[r2SCAN ΔSCF] non-crystalline InGaZnO4 formed by cooling at 270 kelvin per picosecond, In atom (neighbours O at 2.06, 2.07, 2.28, 2.29 and 2.40 Å; nearest metal Ga at 3.21 Å; 1.85 Å from the defect) at an O vacancy (charge +2; the missing O was bonded to 1 In, 1 Ga and 1 Zn; nearest metals In at 1.9 Å, Zn at 2.0 Å, Ga at 2.5 Å, Ga at 3.1 Å and Ga at 3.3 Å) (remark: not checked against measurements; a learned potential made the glass; without the cell's charged background, about 0.2 eV higher per unit of positive charge): In 3d chemical shift in binding energy, referenced to the average of all In sites in the defect-free film = 0.35 eV
[r2SCAN+rVV10] clean silicon (001) 2×1 surface with SB steps of the rebonded type, reaction Si3H8(g) → SiH(SiH3)2* + H* (dissociative adsorption) at the two atoms of the upper terrace's last dimer (bare Si and bare Si), 4.73 nm² surface cell (remark: the steps were kept buckled, though a level form with spins is lower in some methods): transition-state interatomic distance of the Si–Si bond made in the reaction = 2.94 Å, TS distance between the H and Si atoms that become bonded = 1.62 Å, R(Si-H) in the transition-state geometry, bond broken = 1.70 Å, lower bound on the imaginary frequency of the transition state = 90 cm⁻¹